{"compound": "sapphire (Al2O3)", "system": "Zn–C defect pair (Zn_{Al}–C_{O}), charge 0, spin 1/2, about C1 symmetry, nucleus: Al with 6 O at 1.83 to 1.98 Å, 2.89 Å from the atom with the most spin", "method": "DFT-HSE06", "remark": "this charge is never the stable one; the isotropic part lacks core polarization", "smallest-magnitude principal value of the ²⁷Al hyperfine tensor [MHz]": 17.6, "aluminum-27 A-tensor principal value ranked second by magnitude [MHz]": 18.4, "principal ²⁷Al hyperfine coupling of largest magnitude [MHz]": 23.0}
{"compound": "AlN", "system": "Zn–Mg defect pair (Zn_{Al}–Mg_{Al}), charge 0, spin 1, about Cs symmetry, nucleus: Al with 4 N at 1.88 to 1.89 Å, 1.88 Å from the atom with the most spin, mean of 2 alike", "method": "DFT-HSE06", "remark": "the isotropic part lacks core polarization", "smallest-magnitude principal value of the ²⁷Al hyperfine tensor [MHz]": -11.5, "aluminum-27 A-tensor principal value ranked second by magnitude [MHz]": -13.0, "principal ²⁷Al hyperfine coupling of largest magnitude [MHz]": -13.2}